Simulation summary

Within MACE-MPA-0 (machine-learned potential), CdZnSnO4 in Imma (-4.5% uniaxial strain along [100]) is found to have an E_strain of 9.298 meV atom⁻¹ and a uniaxial stress (tension positive) of -5.004 GPa.
Within GGA-PBEsol, hexagonal KSrCO3F in P-6m2, No. 187 (+0.75% uniaxial strain along [0001]) is found to have an E_strain of 0.176 meV atom⁻¹ and a uniaxial stress (tension positive) of 0.733 GPa.
rhombohedral VAl3O6 (vanadium aluminum oxide) in R3, No. 146 (-3% biaxial strain in the (0001) plane) was studied in GGA-PBE (remark: doubtful), where its E_strain equals 26.25 meV atom⁻¹.
Within MACE-MPA-0 (machine-learned potential), orthorhombic ZrNiSi2 (zirconium nickel silicide) in Pmn21, No. 31 (-1.6% biaxial strain in the (001) plane) is found to have an E_strain of 6.099 meV atom⁻¹ and an avg. in-plane stress (+ = tension) of -4.333 GPa.